DFT results

compound; symmetry; system; functional; remark; result
HfSn2SiO8; I-4m2, No. 119; Ga_Si defect, 1 out of 4; HSE06; -; "theoretical largest gap near E_F 3.684 eV; theoretical HOMO-LUMO gap 0.176 eV; total spin magnetic moment of the cell 1 μB; maximum local spin moment 0.185 μB"
SrAu2Ga2Sn; P-3m1; (11-20) surface, 4.5 Å film; HSE12s; -; theoretical bandgap 0.00 eV
(11-20) intermetallic La2Rh surface; R-3m, No. 166; 8.5 Å thick film; r2SCAN+SOC; -; electronic density of states near the Fermi level (within about 0.2 eV) 1.069 states/eV per atom
In3Ga3PSb5; Pmm2, No. 25; -; r2SCAN; -; "a-axis length 4.392 angstrom; unit cell dimension b 13.27 angstrom; c-axis length 6.244 angstrom"
lanthanum nickel silicide La3Ni2Si3; Cmcm, No. 63; (001) face, 7.6 Å thick film; r2SCAN+rVV10; -; work function Φ 3.85 eV
magnesium scandium germanide MgSc2Ge2; P4/mbm, No. 127; -; r2SCAN; -; electronic density of states near the Fermi level (within about 0.2 eV) 0.279 states/eV per atom
tantalum vanadium nitride TaV2N; C2/m, No. 12; (001) face, 11.3 Å thick film; AM05; -; net magnetization 0.18 Bohr magnetons per atom
CaMgNiGe2; I-4m2; -; r2SCAN-L; -; electronic density of states near the Fermi level (within about 0.4 eV) 0.498 states/eV per atom
tin germanide SnGe11; P-4m2, No. 115; P_Ge defect (site 1 of 6), 1 out of 44; r2SCAN; doubtful; ΔE_sub 0.49 eV
Fe13In2Ga; Amm2; -; r2SCAN; -; "electronic density of states near the Fermi level (within about 0.4 eV) 0.543 states/eV per atom; spin polarization near E_F -42.88 %; maximum local spin moment 2.806 μB; ΔH_mix relative to Fe13Ga3 (Amm2) and Fe13In3 (Amm2) 14.28 meV/atom"
intermetallic Pt7Ag5; P2/m, No. 10; -; r2SCAN; -; formation energy 0.01 eV/atom
LaZnGa3; I4mm; Al substituting for Ga (5-fold site), 1 in 15; PET-OMat-S (machine-learned potential); -; ΔE_sub 0.20 eV
ordered Hf0.5Zr0.5SSe; Cm, No. 8; ultrathin sheet, 1L nanosheet; vdW-DF3-opt2; -; conduction band minimum below the vacuum level 5.27 eV
(100) intermetallic PdCuIn4 surface; I422, No. 97; 9.9 Å thick film; HSE06; doubtful; electronic density of states near the Fermi level (within about 0.2 eV) 0.353 states/eV per atom
strontium cobalt silicide SrCoSi; P4/nmm, No. 129; (100) face, 7.7 Å thick film; r2SCAN+rVV10; -; electronic density of states near the Fermi level (within about 0.2 eV) 0.844 states/eV per atom
zinc-blende CdS; -; Ge_S defect, 1 out of 16; r2SCAN; doubtful; maximum local spin moment 0.507 μB